First-principles data

Within r²SCAN, orthorhombic Al4SrZn2 in Cmmm is found to have a C44 of 50.6 GPa, a C55 of 41.9 GPa and a C66 of 45.4 GPa.
Within r²SCAN, BaPd6Al12 in R-3m is found to have a principal EFG component Vzz at the Ba site of 4.31 ×10²¹ V/m², an asymmetry parameter of the electric field gradient at Ba of 0.00, a modulus of the barium nuclear quadrupole coupling e²Qq/h of 24.6 MHz, a Ba NQR frequency ν_NQR (highest line) of 12.3 MHz, a principal EFG component Vzz at the Pd site of -1.84 ×10²¹ V/m² and an asymmetry parameter of the electric field gradient at Pd of 0.96.
monoclinic Ag3FeO8Pd3 in C2/m was studied in r²SCAN+U, where its O 2p orbital occupancy per atom equals 4.9 and its occupied O 2p band center relative to the Fermi level equals -4.94 eV.
tetragonal Al4Ir3Pt in P4/mmm was studied in r²SCAN (remark: metallic, and in good metals electrons carry most of the heat), where its bulk-to-shear modulus ratio equals 2.24, its speed of sound (longitudinal) equals 5.32 km/s, its transverse sound velocity equals 2.81 km/s, its average acoustic velocity equals 3.14 km/s, its θD equals 391 K and its minimum lattice thermal conductivity κ_min equals 1.1 W/m·K.
monoclinic NbPt2Se3 in P21/m was studied in HSE06, where its calculated band gap with SOC equals 0.00 eV.
Within r²SCAN+U, Sn2MoO6 in P321 is found to have a volume of 11.8 Å³/atom.
orthorhombic RhScY in Pnma was studied in r²SCAN, where its DOS at the Fermi level equals 0.74 per eV per atom.
Within r²SCAN+rVV10, monoclinic AsSe3Te2Y6 in C2/m is found to have a real relative permittivity (n² − k²) at 633 nm of -1.6 and an optical dielectric constant (imaginary part, 633 nm) of 3.9.
CaAu10Sn in Pmmm was studied in r²SCAN, where its mean imaginary part of the interband dielectric function from 800 to 2500 nm equals 46.
monoclinic Cl6LiNaZn2 in C2/c was studied in r²SCAN+rVV10, where its calculated VBM–CBM gap equals 4.67 eV.
Within r²SCAN+rVV10, monoclinic IO4PbTc in C2/m is found to have a calculated VBM–CBM gap of 1.36 eV.
hexagonal Ge3O9TiTl2 in P63/m was studied in r²SCAN, where its Tl 6s orbital occupancy per atom equals 1.9, its centroid of the occupied Tl 6s PDOS (E_VBM = 0) equals -2.68 eV, its Tl 6p orbital occupancy per atom equals 0.5, its centroid of the occupied Tl 6p PDOS (E_VBM = 0) equals -2.69 eV, its Ti 3d orbital occupancy per atom equals 1.9 and its centroid of the occupied Ti 3d PDOS (E_VBM = 0) equals -3.35 eV.
Within r²SCAN+U, triclinic CuLi4O18P6 in P1 is found to have a magnetic Curie temperature of 0.068 K, a magnetic ordering temperature in the mean-field approximation of 0.17 K, a Weiss constant θ of 0.17 K and a bandwidth of spin-wave excitations of 0.18 meV.
NiCuZn2 in Cmmm was studied in r²SCAN, where its formation enthalpy equals -0.17 eV/atom.
monoclinic S5SrY4 in C2/m was studied in r²SCAN, where its luminous transmittance of a 10 nm thick film equals 79 %, its width of the hyperbolic region equals 0.10 eV and its mean imaginary part of the interband dielectric function from 800 to 2500 nm equals 24.
Within r²SCAN+U, trigonal CoCuF6Ga in P-31c is found to have an E_hull of 122 meV per atom and a ρ_calc of 4.71 g/cm3.